DFT results

We ran r2SCAN (VASP) on Ni on Sc's site at the coherent twin boundary on (111) in Al<sub>3</sub>Sc in Pm-3m, #221 (a mirror twin) and found that its relaxation volume (far from the fault) is -5.2 Å³.

When Ti-site Rh in TiSi<sub>2</sub> in Fddd, #70 (with a the shortest axis and c the longest) is calculated with DFT-r2SCAN, the relaxation volume (192-site supercell) is -4.3 Å³, the distance from the defect atom to the nearest Si atom is 2.53 Å and the Bader charge of the Rh defect atom is -0.77 e.